Calculated properties

| Crystal | Symmetry | Case | Method | Minimum B-Fe distance [Å] | Distance from B to the nearest ideal Fe lattice site [Å] | B hop length [Å] |
|---|---|---|---|---|---|---|
| iron | Im-3m | B diffusing interstitially, ferromagnetic, at the highest saddle for diffusion in three dimensions, B next to 4 Fe | RPBE | 1.89 | 1.60 | 1.43 |